Computed values

crystal & symmetry & case & functional & remark & hole effective mass (harmonic mean over directions) [m0] \\
\hline
C₂As₂F₁₂N₂Te₄ & P2₁/c & under 8 GPa pressure & rev-vdW-DF2 & doubtful & 1.320 \\
Mg₆S₅Te & R3 & - & r2SCAN meta-GGA & - & 0.958 \\